{"compound": "C8Si7Sn", "space_group": "Cm", "system": "uniaxially strained by -1.5% along [001]", "method": "DFT-PBE", "volume per atom [Å^3/atom]": 11.0}
{"compound": "Cd2SSe", "space_group": "P3m1", "system": "uniaxially strained by +0.5% along [0001]", "method": "DFT-PBEsol", "volume per atom [Å^3/atom]": 26.3}